## tin disulfide [R-3m, no. 166], uniaxial strain ∥ [1-100]: +4.5%
rVV10 results
min. optical phonon freq. at Γ (imag. as negative): 25.32 cm^-1

## cobalt [Pm-3n, no. 223]
PET-OMat-S (machine-learned potential) results
min. optical phonon freq. at Γ (imag. as negative): 114.4 cm^-1

## MgCd5S4Se2 [Cm]
DFT (r2SCAN) results
min. optical phonon freq. at Γ (imag. as negative): 37.60 cm^-1
mean high-frequency relative permittivity: 5.337
zero-frequency electronic refractive index (directional average): 2.310

## SICl [P1], on the lattice of SeICl
r2SCAN+D3(BJ) results
min. optical phonon freq. at Γ (imag. as negative): 31.06 cm^-1

## CuZn₄ [I4/mmm, no. 139], constrained to the Pt₄Cu lattice
DFT (r2SCAN) results
min. optical phonon freq. at Γ (imag. as negative): 52.65 cm^-1

## AgNi₅ [Cmmm, no. 65]
DFT (PBEsol) results
min. optical phonon freq. at Γ (imag. as negative): 139.5 cm^-1

## Rh₁₀ScZr [C2/m, no. 12], uniaxial strain ∥ [100]: -0.75%
PET-OMAD-S (machine-learned potential) results
min. optical phonon freq. at Γ (imag. as negative): 93.50 cm^-1

## Pb₃GeS₃Se [Pmmm, no. 47]
DFT (r2SCAN) results
min. optical phonon freq. at Γ (imag. as negative): -157.3 cm^-1

## ordered Mg₀.₅Cd₀.₂₅Hg₀.₂₅Te [I-4, no. 82]
DFT (r2SCAN) results
min. optical phonon freq. at Γ (imag. as negative): 32.83 cm^-1
mean high-frequency relative permittivity: 6.790
zero-frequency electronic refractive index (directional average): 2.606

## ZnRuNbHf [I4/mmm, no. 139]
MACE-MPA-0 (machine-learned potential) results
remark: doubtful: it relaxed to a cell whose proportions differ from the given one's by over 8%
min. optical phonon freq. at Γ (imag. as negative): 69.20 cm^-1

## Hg₇S₂Se₂Te₃ [R3m, no. 160]
Stillinger-Weber (force field) results
min. optical phonon freq. at Γ (imag. as negative): 17.51 cm^-1

## AlCuIr₂ [Fm-3m, no. 225]
PET-OMat-S (machine-learned potential) results
min. optical phonon freq. at Γ (imag. as negative): 121.0 cm^-1

## VPbO2 [R-3m], +3% uniaxial strain along [1-100]
DFT (PBEsol) results
min. optical phonon freq. at Γ (imag. as negative): 31.91 cm^-1

## Nb4Co4Ga2BiSb [I-4]
DFT (PBEsol) results
min. optical phonon freq. at Γ (imag. as negative): 95.55 cm^-1

## W₃V₂N₅ [P-6m2, no. 187]
PET-MAD-S 1.6 (machine-learned potential) results
min. optical phonon freq. at Γ (imag. as negative): 70.39 cm^-1

## Zr2Si [I4/mcm], +0.8% biaxial strain in the (001) plane
PET-OMat-S (machine-learned potential) results
min. optical phonon freq. at Γ (imag. as negative): 138.8 cm^-1

## NbTi₂Ge₃ [P-6m2, no. 187]
MACE-MPA-0 (machine-learned potential) results
min. optical phonon freq. at Γ (imag. as negative): 72.09 cm^-1

## ZnTiN2 [I-42d]
PET-OMAD-S (machine-learned potential) results
min. optical phonon freq. at Γ (imag. as negative): 149.5 cm^-1

## Al₂ScCNO [R-3m, no. 166], ε = +3% along [11-20], all other strain components zero
SevenNet-l3i5+D3(BJ) (machine-learned potential) results
min. optical phonon freq. at Γ (imag. as negative): 105.5 cm^-1

## FeCo2Ga [Fm-3m], +1.6% biaxial strain in the (001) plane
HSE03 results
min. optical phonon freq. at Γ (imag. as negative): 188.5 cm^-1

## Al₂Fe₇ [P-3m1, no. 164], biaxially strained by +3.6% in the (0001) plane, cell otherwise fixed
DFT (r2SCAN) results
min. optical phonon freq. at Γ (imag. as negative): 90.17 cm^-1

## ZnZr₃ [Pmmm, no. 47]
DFT (r2SCAN) results
min. optical phonon freq. at Γ (imag. as negative): 109.8 cm^-1

## AcScF6 [R-3m], at 8 GPa
DFT (PBEsol) results
min. optical phonon freq. at Γ (imag. as negative): -116.3 cm^-1
mean high-frequency relative permittivity: 2.820
zero-frequency electronic refractive index (directional average): 1.679
optical birefringence (extraordinary minus ordinary): 0.037

## K2PbHfTe4 [P2/m]
AM05 results
min. optical phonon freq. at Γ (imag. as negative): 33.29 cm^-1

## Cu₂ZrNb [P4mm, no. 99]
hybrid DFT (HSE06) results
min. optical phonon freq. at Γ (imag. as negative): 142.6 cm^-1

## GaRbC₂O₆ [R-3, no. 148]
r2SCAN+D3(BJ) results
min. optical phonon freq. at Γ (imag. as negative): 84.67 cm^-1
mean high-frequency relative permittivity: 2.628
zero-frequency electronic refractive index (directional average): 1.621
optical birefringence (extraordinary minus ordinary): -0.193

## ordered Hg₀.₂₅Zn₀.₇₅Se₀.₂₅Te₀.₇₅ [Amm2, no. 38]
DFT (r2SCAN) results
min. optical phonon freq. at Γ (imag. as negative): 19.70 cm^-1
average κL at 300 K: 2.060 W/m·K
direction-averaged lattice contribution to the thermal conductivity at 300 K with every element isotopically pure: 2.091 W/m·K

## Cd2ZrN2 [P-3m1]
PET-OMAD-S (machine-learned potential) results
min. optical phonon freq. at Γ (imag. as negative): 25.72 cm^-1

## Al₃Ag₂Sr [P6/mmm, no. 191]
DFT (PBEsol) results
min. optical phonon freq. at Γ (imag. as negative): 97.55 cm^-1

## TiWSiGe₃ [Amm2, no. 38]
PET-OMAD-S (machine-learned potential) results
min. optical phonon freq. at Γ (imag. as negative): 129.0 cm^-1

## BaSr2Bi2 [P-3m1]
PBEsol+D3 results
remark: doubtful: it relaxed to a cell whose proportions differ from the given one's by over 8%
min. optical phonon freq. at Γ (imag. as negative): 55.28 cm^-1

## MnV₃Hf₂ [R-3m, no. 166]
DFT (r2SCAN) results
min. optical phonon freq. at Γ (imag. as negative): 144.8 cm^-1